monoclinic Ni4Pd3Pt2 (space group C2/m) | r2SCAN | N(E_F): 0.83 per eV per atom
monoclinic Y4Bi2SbSe (space group P2/m) | r2SCAN+rVV10 | N(E_F): 0.26 per eV per atom
cubic Y10Mn13C18 (space group I-43m) | r2SCAN | N(E_F): 0.098 per eV per atom
rhombohedral MnFe3Si4 (space group R3) | r2SCAN | N(E_F): 0.53 per eV per atom